CoPdCu [P-3m1]
functional: MACE-MPA-0 (machine-learned potential)
compression modulus: 165 GPa